Relaxed structures from a DFT study of the reaction CH3OH* → CH2OH* + H* on Mo(321) precovered with 6.3 Br per nm²

They can include metastable forms and reference structures, such as a clean host or a free molecule. Learned potentials proposed many of the starting structures, and made any amorphous part.

A slab (Br7Mo66), relaxed in rev-vdW-DF2 with the first 30 atoms held:
73
Lattice="9.9571 0 0 -1.9914 11.1768 0 0 0 25" pbc="T T F"
Mo 0 0 6
Mo 7.966 1.863 6
Mo 5.974 3.726 6
Mo 3.983 5.588 6
Mo 1.991 7.451 6
Mo 0 9.314 6
Mo 2.987 0.532 6.841
Mo 0.996 2.395 6.841
Mo 8.961 4.258 6.841
Mo 6.97 6.121 6.841
Mo 4.978 7.983 6.841
Mo 2.987 9.846 6.841
Mo 5.974 1.065 7.683
Mo 3.983 2.927 7.683
Mo 1.991 4.79 7.683
Mo 0 6.653 7.683
Mo 7.966 8.516 7.683
Mo 5.974 10.379 7.683
Mo 8.961 1.597 8.525
Mo 6.97 3.46 8.525
Mo 4.978 5.322 8.525
Mo 2.987 7.185 8.525
Mo 0.996 9.048 8.525
Mo -0.996 10.911 8.525
Mo 3.983 0.266 9.366
Mo 1.991 2.129 9.366
Mo 0 3.992 9.366
Mo 7.966 5.854 9.366
Mo 5.974 7.717 9.366
Mo 3.983 9.58 9.366
Mo 6.983 0.798 10.209
Mo 5.002 2.668 10.229
Mo 3.019 4.525 10.206
Mo 1.014 6.386 10.218
Mo -0.979 8.251 10.208
Mo 6.979 10.121 10.226
Mo 2.013 8.761 11.027
Mo 0.024 1.313 11.068
Mo 8.017 3.174 11.065
Mo 6.028 5.053 11.077
Mo 4.025 6.903 11.06
Mo 0.027 10.627 11.064
Mo 4.97 9.321 11.848
Mo 3.006 1.853 11.855
Mo 1.047 3.687 11.894
Mo -0.955 5.604 11.89
Mo 6.988 7.447 11.906
Mo 3.001 11.164 11.912
Mo 5.992 2.364 12.722
Mo 2.03 6.099 12.726
Mo 7.968 9.775 12.717
Mo 7.949 0.471 12.809
Mo 4.017 4.202 12.776
Mo -0.014 7.953 12.787
Mo 8.964 3.07 13.497
Mo 6.991 4.789 13.499
Mo 5.024 6.758 13.49
Mo 2.99 8.521 13.489
Mo 0.988 10.351 13.458
Mo 0.984 1.037 13.565
Mo 2.015 3.445 14.249
Mo 3.867 1.591 14.278
Mo 0.084 5.272 14.25
Mo 5.909 8.989 14.325
Mo 3.959 10.903 14.299
Mo 8.041 7.21 14.397
Br 8.889 1.249 15.296
Br 5.058 4.959 15.371
Br 2.227 0.023 15.828
Br 3.726 8.886 16.052
Br 5.54 1.392 16.298
Br 7.385 8.808 16.406
Br -0.653 6.045 16.521
